First-principles data

crystal & space group & case & functional & remark & result \\
\hline
ordered NbSe$_{0.5}$Te$_{1.5}$ & - & atomically thin sheet & PBEsol & - & DOS within ~0.2 eV of E$_F$ 0.909 states/eV per atom \\
C6 Cr1 Ta3 V2 & C2/m & ε$_{biax}$ = +2.4% in the (100) plane & PBEsol & doubtful & E(ε) − E(0) 22.55 meV atom⁻¹ \\
Ge4SSe3 & Imma & - & LDA & - & average volume per atom 20.3 Å³/atom \\
In2YAlN4 & C2 & - & r2SCAN & - & average volume per atom 14.7 Å³/atom \\